Calculated properties

Cs3MoO3 (R-3), compare: mixture
functional: PBE against the same mixture
energy in PBE above the mixture of its competing phases: 96 meV per atom

Sr₂MnVO₆ (Fm3̄m)
functional: PBE+U
energy of formation: -2.64 eV per atom

LiBe₂PCl₂ (P3̄m1)
functional: r²SCAN+rVV10
volume: 15.6 Å³ per atom

RhO(OH) (rhodium(III) oxide hydroxide) (R3m)
functional: r²SCAN+rVV10
energy of formation: -1.00 eV per atom

BaCoSi2O6 (C2/c)
functional: r²SCAN+U
largest atomic moment: 2.64 μB
magnetisation: 0.00 T
lead of parallel spins over the best other order: -1 meV per magnetic atom

YbNiH₆ (R3̄m)
functional: DFT-r2SCAN
volume: 7.8 Å³ per atom

CaMn2As2 (P-3m1)
functional: DFT-PBE
density: 4.79 g/cm³
cohesive energy: 3.70 eV/atom
states at Fermi level: 0.23 per eV per atom

PdIF (Pca2₁)
functional: r²SCAN+rVV10
net moment: 0.00 μB per atom

Cs₂ScAgC₆ (Amm2)
functional: DFT-PBEsol
density: 3.44 g/cm³

La₂Co₂Te (P6₃/mmc)
functional: DFT-r2SCAN
energy of formation: -0.70 eV per atom

Fe₂NiPt (P4/mmm)
functional: DFT-PBE
anisotropy field in PBE: 13.2 T
magnetic hardness κ in PBE: 2.10
bound on the energy product in PBE: 451 kJ/m³
magnetisation μ0M in PBE: 1.51 T

Hf₇Ti₃O₂₀ (P1̄)
functional: DFT-HSE06
energy of formation: -3.48 eV per atom